Tricarbonyl(trimethylenemethane)ruthenium adsorbed on a full inhibitor layer of 1,2,4-triazole (bound by triazole → C2H3N3*; 3.8 per nm²), less one molecule per cell, on clean Ru(0001) surface (1.57 nm² cell) was studied in r2SCAN+rVV10 (remark: not checked against measurements; it binds more strongly between the inhibitors), where its molecular ΔE_ads (negative for binding) equals -0.86 eV.
Within r2SCAN+rVV10, dichlorobis(cyclopentadienyl)hafnium adsorbed on a full inhibitor layer of (dimethylamino)trimethylsilane (bound by SiMe3(NMe2) → SiC5H14N* + ½ H2; 2.0 per nm²) on clean W(110) surface (1.48 nm² cell) (remark: not checked against measurements) is found to have a molecular ΔE_ads (negative for binding) of -0.56 eV.
Bis(ethylcyclopentadienyl)ruthenium adsorbed on a full inhibitor layer of bis(dimethylamino)dimethylsilane (bound by SiMe2(NMe2)2 + H* → SiC4H12N* + C2H7N; 2.1 per nm²), less one molecule per cell, on amorphous SiO2 with 4.1 OH/nm² (1.45 nm² cell) was studied in rev-vdW-DF2//r2SCAN+rVV10 (remark: not checked against measurements; one patch of a glass that a learned potential made; the reference layer relaxed to a lower form; the slab has a lower form), where its molecular ΔE_ads (negative for binding) equals -0.87 eV.
Within rev-vdW-DF2//r2SCAN+rVV10, dicarbonyl(methylcyclopentadienyl)(nitrosyl)molybdenum adsorbed on a full inhibitor layer of acetic acid (bound by AcOH → C2H3O* + O* + ½ H2; 3.9 per nm²), less one molecule per cell, on clean Mo(110) surface (1.54 nm² cell) (remark: not checked against measurements) is found to have a molecular ΔE_ads (negative for binding) of -2.19 eV.
HfCl4 adsorbed on a full inhibitor layer of acetic acid (bound by AcOH → C2H3O2* + H*; 3.2 per nm²), less one molecule per cell, on clean C54-TiSi2(001) (1.57 nm² cell) was studied in optB88-vdW//r2SCAN+rVV10 (remark: not checked against measurements; the slab has a lower form), where its molecular ΔE_ads (negative for binding) equals -2.36 eV.
Within r2SCAN+rVV10, tetrakis(dimethylamido)hafnium adsorbed on a full inhibitor layer of hexafluoroacetylacetone (enol) (bound by Hhfac + NH2* → C5HO2F6* + NH3; 1.7 per nm²) on a-Si3N4 with an areal density of 4.3 per nm² for NH2 and 4.3 per nm² for NH (1.16 nm² cell) (remark: not checked against measurements; one patch of a glass that a learned potential made; the slab has a lower form) is found to have a molecular ΔE_ads (negative for binding) of -0.76 eV.
Trimethylaluminium adsorbed on amorphous Al2O3 with 7.2 OH/nm² (1.11 nm² cell) was studied in HSE06-D3(BJ)//r2SCAN+rVV10 (remark: not checked against measurements; includes a surface proton's move; one patch of a glass that a learned potential made; the slab has a lower form), where its molecular ΔE_ads (negative for binding) equals -1.93 eV.
Within HSE06-D3(BJ)//r2SCAN+rVV10, H2O adsorbed on a full inhibitor layer of hexanethiol (bound by HexSH + OH* → C6H13S* + H2O; 4.2 per nm²) on amorphous HfO2 with 6.7 OH per nm² (1.19 nm² cell) (remark: r2SCAN+rVV10 missed its lab check on layers' densities and losses; one patch of a glass that a learned potential made) is found to have a molecular ΔE_ads (negative for binding) of -0.63 eV.
Within r2SCAN+rVV10, H2 adsorbed on bare TiN(100) (1.16 nm² cell) (remark: not checked against measurements) is found to have a molecular ΔE_ads (negative for binding) of -0.18 eV.
H2O adsorbed on a full inhibitor layer of 2,2,6,6-tetramethyl-3,5-heptanedione (enol) (bound by Hthd → C11H19O2* + ½ H2; 1.3 per nm²) on bare Cu(111) (1.48 nm² cell) was studied in optB88-vdW//r2SCAN+rVV10 (remark: r2SCAN+rVV10 missed its lab check on layers' densities and losses; includes a rearrangement of the surface), where its molecular ΔE_ads (negative for binding) equals -0.79 eV.
HfCl4 adsorbed on a full inhibitor layer of 3-hexyne (bound by hexyne + H* → C6H11*; 2.7 per nm²), less one molecule per cell, on amorphous TiO2 with 4.1 OH/nm² (1.46 nm² cell) was studied in optB88-vdW//r2SCAN+rVV10 (remark: not checked against measurements; one patch of a glass that a learned potential made), where its molecular ΔE_ads (negative for binding) equals -2.16 eV.
MoO2Cl2 adsorbed on a full inhibitor layer of butanethiol (bound by BuSH + OH* → C4H9S* + H2O; 3.0 per nm²), less one molecule per cell, on hydroxylated monoclinic ZrO2(-111) facet bearing 4.5 bridging OH groups per square nanometer (1.33 nm² cell) was studied in optB88-vdW//r2SCAN+rVV10 (remark: not checked against measurements), where its molecular ΔE_ads (negative for binding) equals -2.16 eV.
Within HSE06-D3(BJ)//r2SCAN+rVV10, tricarbonyl(1,3-cyclohexadiene)ruthenium adsorbed on Cu2O(100) model of the Cu native oxide, with 5.6 bridging OH sites per nm² (1.43 nm² cell) (remark: not checked against measurements) is found to have a molecular ΔE_ads (negative for binding) of -0.87 eV.
MoCl5 adsorbed on a full inhibitor layer of butylphosphonic acid (bound by BuPO3H2 + H* → PC4H10O3* + H2; 5.1 per nm²), less one molecule per cell, on Si(100)-(2×1), with one H on each dimer atom (1.18 nm² cell) was studied in optB88-vdW//r2SCAN+rVV10 (remark: not checked against measurements), where its molecular ΔE_ads (negative for binding) equals -0.88 eV.
Within rev-vdW-DF2//r2SCAN+rVV10, HfCl4 adsorbed on a full inhibitor layer of trimethoxy(propyl)silane (bound by Si(nPr)(OMe)3 + H* → SiC5H13O2* + CH4O; 1.6 per nm²) on amorphous Ta2O5 with 4.7 OH/nm² (1.27 nm² cell) (remark: not checked against measurements; one patch of a glass that a learned potential made; the slab has a lower form) is found to have a molecular ΔE_ads (negative for binding) of -1.26 eV.
Within rev-vdW-DF2//r2SCAN+rVV10, aniline adsorbed on AlN(0001) with 75% of the surface Al atoms bearing NH2 and 25% bearing NH3 (1.00 nm² cell) (remark: not checked against measurements; the polar slab has an unscreened field) is found to have a molecular ΔE_ads (negative for binding) of -0.56 eV.